single interstitial Ga atom in a-Zn2SiO4, total charge +3, sample mean over the set of cells; HSE06 on r2SCAN geometries (remark: not checked against measurements; a learned potential made the glass; a lower path may be missing); activation barrier for moving 10 Å from the ground-state site: 2.66 eV
ZrO2 [Pca21], polar orthorhombic, axes b < c < a, uniaxial tension along [100], other stresses relaxed; r²SCAN; length of the most stretched Zr–O bond at 5.3% tensile strain: 2.516 angstrom; length of the most stretched Zr–O bond at 5.6% tensile strain: 2.555 angstrom; length of the most stretched Zr–O bond at 6.2% tensile strain: 3.108 angstrom; length of the most stretched Zr–O bond at 7.5% tensile strain: 3.178 angstrom
an O vacancy in amorphous In-Ga-Zn oxide (In:Ga:Zn = 1:1:4), mean over 3 sites with 1 In + 3 Zn around the O site; HSE06 (remark: a learned potential made the glass; not checked against measurements; the RPA puts such levels lower in energy; some of its traps are shallow in r2SCAN, and may ionise in a larger cell); (+2/0) charge transition level below the conduction band minimum, after any downhill hop in each charge state: 0.00 eV
ScAl [Pm-3m], free-standing 0.68 nm thick (111) film, 7-atomic-layer slab, Al termination on both surfaces, 300 K, current ∥ [10-1]; PBEsol on rescaled r2SCAN geometries (remark: not checked against measurements); width-normalised Sharvin conductance GSh/W: 3.51 G₀/nm; ballistic conductance per unit cross-sectional area: 0.402 ×10¹⁵ S/m²; bulk-normalized ballistic conductance per area: 1.05; relative conductivity σ/σ_bulk (constant-τ approximation, same τ for both): 0.776
elementary step MoBr4* → MoBr3* + Br* on the Si termination of tetragonal MoSi2(112) at 8.1 nm⁻² Cl precoverage, 1.24 nm² surface supercell; RPBE//rev-vdW-DF2 (remark: the surface itself rearranges; the layer has a lower arrangement that the search missed; the saddle has no imaginary mode on a rigid slab; the layer rearranges into a higher form than its reference, and a lower one may exist; may include a further rebuilding of the surface; the reactant is unbound in this method, so this means little); intrinsic activation energy of the surface step, from the adsorbed reactant: 2.99 eV
Re(0001) (clean surface), surface Re atom (bonded to 9 Re, and to Si of the adsorbate; level with the adsorbate-free surface's top heavy atom; one of 2 alike) beside the adsorbed product of the step SiMe3(NMe2) → SiMe3* + NMe2*, adsorbate coverage of 0.95 per nm²; r2SCAN on r2SCAN+rVV10 geometries (remark: the product may have lower forms); ground-state partial charge on Re from Bader analysis: -0.10 e; Bader charge on core-ionised Re, counting the hole's positive charge: -0.59 e; max–min spread in initial-state Re 4f7/2 chemical shifts among like atoms: 0.13 eV
step Ir(acac)3* → Ir(CH3C(O)CC(CH3)O)(acac)2* + H* on the (111) face of iridium precovered by 15.5 Zn atoms per nm², 1.61 nm² cell, acac: acetylacetonate; harmonic transition-state theory on r2SCAN+rVV10//rev-vdW-DF2 (remark: the same calculation in rev-vdW-DF2 missed its lab check on clean surfaces' barriers; the barrier may be too high, as the path starts above the reactants' lowest state; may be too fast, as any rise to the separated fragments isn't counted); log10(k1/s⁻¹), forward step, T = 200 °C: -11.2; log10(k1/s⁻¹), forward step, T = 300 °C: -7.4; log10(k1/s⁻¹), forward step, T = 400 °C: -4.7; log10 of the reaction probability per incident gas molecule at 300 °C: -20.6
reaction Rh(EtCp)(chd)* → Rh(EtCp)* + chd* on Rh(211), chd: 1,3-cyclohexadiene; harmonic transition-state theory on r2SCAN+rVV10//rev-vdW-DF2 (remark: the same calculation in rev-vdW-DF2 missed its lab check on barriers; an adsorbate's ring lies on the surface, and has nearly left its metal; DFT didn't follow the whole path; the slab's lower magnetic state isn't used); log10(k1/s⁻¹), forward step, T = 200 °C: 12.2; log10(k1/s⁻¹), forward step, T = 300 °C: 12.5; log10(k1/s⁻¹), forward step, T = 400 °C: 12.7; lg(k_rev/s⁻¹) at 300 °C, site-normalised, unit coverages: -3.4
polar o-phase (Pca21) HfO2 containing uncompensated O vacancies at a site concentration of 1.56%, (001)-oriented film under 0% in-plane biaxial strain, Hf32O63 cell, homogeneous polarization reversal in which the polar layers become spacers and the spacers become polar; LDA (remark: not checked against measurements); ferroelectric switching energy barrier: 82.1 meV per formula unit; energy of the switched state relative to the initial state, with the dopant sites unchanged: 7.2 meV per formula unit; spontaneous polarization Ps (half the switched charge along c): 57.5 μC cm⁻²
diamond cubic Si [Fd-3m], S_{Si} center, charge +1, spin 1/2, about Td symmetry, nucleus: Si with 4 Si at 2.35 to 2.36 Å, 4.5 Å from the atom with the most spin, mean of 6 alike; r2SCAN on HSE06 geometries (remark: the isotropic part lacks core polarization); Fermi-contact hyperfine coupling a for silicon-29: -3.33 MHz; ²⁹Si dipolar hyperfine coupling T (A∥ = a_iso + 2T): 0.10 MHz
aqueous reaction of HF2⁻ and NH4⁺ with Si(OH)3-NHSi(OH)3 (a model cluster for Si3N4) that breaks the Si–N bond, 3 extra explicit H2O, [preassociated etchant] = 1 M, associative mechanism; PBE0-D3(BJ)/SMD//B3LYP-D4 (remark: this method missed its lab check); Gibbs free energy of the product complex relative to the separated reactants at 25 °C: -44.2 kJ/mol
zircon-type HfSiO4, H_{i}–B_{Si}, charge +1, spin 1/2, about C1 symmetry, nucleus: B with 4 O at 1.41 to 1.58 Å, part of the defect, 1.55 Å from the atom with the most spin; r2SCAN on HSE06 geometries (remark: in a test radical the isotropic part was over 25% off the all-electron value); isotropic component of the boron-11 hyperfine interaction: -20.9 MHz; A_dip(¹¹B) (A∥ = A_iso + 2A_dip): 2.72 MHz